α-cristobalite SiO2(101) with 4.9 F per nm², recoil ejection of O from the surface, kick 25° from the outward normal at a random open azimuth to the O atom, which has 2 O-Si bonds to the surface and lies 1.42 Å below the highest atom, 1.63 nm² cell at 0 K | r2SCAN molecular dynamics (remark: not checked against measurements) | estimated outward kinetic energy E<sub>k</sub> retained by the oxygen atom after ejection by a recoil of 14.03 eV 1.13 eV | estimated outward kinetic energy E<sub>k</sub> retained by the oxygen atom after ejection by a recoil of 15.01 eV 2.45 eV